We ran PBEsol on the (010) face of TiGe2 (titanium germanide) (Immm, no. 71) (film 3.5 angstroms in thickness) (remark: doubtful) and found that its electronic DOS in a window of about ±0.2 eV centered on the Fermi energy is 0.251 states/eV per atom.
When As substituting for Se (next to 3 Hf) in a sheet of Hf3VSe8 (12.5% As) is calculated with r2SCAN, the work function φ is 5.81 eV.